Formula  Theory  Mo-H distance in the transition state (breaking bond) [Å]  Magnitude of the transition state's imaginary frequency (rigid slab) [cm-1]  Net Bader charge on the adsorbate in the transition state [e]  Zero-point correction to the forward barrier [eV]
the reaction MoH(CO)2* → Mo(CO)2* + H* on Mo(110)  rev-vdW-DF2  2.82  305  -2.06  -0.04